Simulation summary

Q: What does r2SCAN give for the neutral Y vacancy in LuYO$_{4}$ (Cm) (Y-rich)?
A: The energy of formation is 13.7 eV.

Q: What does PBEsol give for CrZr31N32 (Pm-3m) (remark: the magnetic order is undecided)?
A: The highest magnetic moment on any atom is 1.97 Bohr magnetons, the saturation magnetization is 0.03 T, the magnitude of the spin polarization at the Fermi level is 4 % and the energy advantage of parallel spin alignment over the best alternative arrangement is -4 meV per magnetic atom.

Q: What does r2SCAN give for the Ag interstitial in Mg$_{2}$As$_{2}$O$_{7}$·2H$_{2}$O (P2$_{1}$/c) (remark: may include the filling of a band)?
A: The binding energy (BE) of one additional Ag atom is -2.86 eV.

Q: What does PBEsol give for Lu$_{2}$CaO$_{4}$ (Pnma)?
A: The shear modulus μ is 72 GPa and the Young's modulus is 179 GPa.